PET-OMat-S (machine-learned potential) run on W3V2CN4 in P3m1 finished: shear modulus (Hill average) = 209.5 GPa, Young's modulus (Hill average) = 523.5 GPa, elastic constant C11 = 636.6 GPa, elastic constant C12 = 185.6 GPa, elastic constant C13 = 181.5 GPa, elastic constant C33 = 774.8 GPa